PBEsol run on rhombohedral hafnium cobalt copper germanide (Hf₂CoCuGe₂) [R3m], (112̄0) face, 6.2 Å film finished: E_surf = 2.2 J/m2
PBEsol run on MgMnGe [P4/nmm], (001) surface, 6.4 Å film (remark: doubtful) finished: spin polarisation of the electronic states near the Fermi level = -39.74 %
PBE+D3(BJ) run on orthorhombic SnSiO₄ [Pmn2₁] (remark: doubtful: it includes the strain energy of another functional's geometry) finished: formation energy per atom = -2.1 eV atom⁻¹
PBEsol run on L10 NiCu, Au_Cu center, 1 in 16 finished: a = 2.481 Å, unit-cell parameter c = 3.564 Å, average nearest-neighbor distance at the 12-coordinate dopant site = 2.551 Å, ΔV/V (per-atom volumes) = 1.828 %